Calculated properties

Q: What does r²SCAN give for TaV2Os (F-43m, no. 216)?
A: The volumetric mass density is 13.53 g/cm3, the energy relative to the most stable decomposition products is 50 meV per atom, the cohesive energy Ec is 6.71 eV per atom and the density of states at the Fermi level is 0.50 per eV per atom.

Task: estimate the r2SCAN+rVV10 result for rock-salt SnAs.
Answer: volumetric mass density 6.85 g/cm3, energy relative to the most stable decomposition products -8 meV per atom, cohesive energy Ec 3.35 eV per atom and density of states at the Fermi level 0.30 per eV per atom

Q: What does optB86b-vdW give for Ta2ReSbS6 (C2/m)?
A: The volumetric mass density is 7.14 g/cm3, the energy relative to the most stable decomposition products is 13 meV per atom and the density of states at the Fermi level is 0.02 per eV per atom.

Q: What does r²SCAN give for SrYbRh4 (F-43m, no. 216)?
A: The volumetric mass density is 10.27 g/cm3, the cohesive energy Ec is 4.69 eV per atom and the density of states at the Fermi level is 1.873 per eV per atom.